| crystal | case | method | remark | result |
|---|---|---|---|---|
| the reaction Ru(CH2CHCHCH2)* → Ru(CH2CHCHCH)* + H* on Ru(0001) precovered with 11.8 O per nm² | 1.02 nm² cell | r2SCAN+rVV10//rev-vdW-DF2 | the same calculation in rev-vdW-DF2 missed its lab check on clean surfaces' barriers; the barrier may be too high, as the path starts above the reactants' lowest state | forward activation barrier from the adsorbed reactant 1.31 eV; reverse reaction barrier with respect to separately adsorbed products 0.47 eV |
| reaction MoH2Cp2* → MoH2(cyclo[CCHCHCHCH])(Cp)* + H* on Mo(321) | - | RPBE//rev-vdW-DF2 | it probably has a faster way to split | forward activation barrier from the adsorbed reactant 0.81 eV; apparent activation energy relative to the gas-phase reactant -1.39 eV |
| reaction Ir(cod)(Cp)* → Ir(cod)* + (Cp)* on Ir(111) | cod: 1,5-cyclooctadiene | optB88-vdW//rev-vdW-DF2 | the same calculation in rev-vdW-DF2 missed its lab check; the saddle is mainly another motion than the bond's breaking | forward activation barrier from the adsorbed reactant 1.03 eV; apparent activation energy relative to the gas-phase reactant -0.26 eV |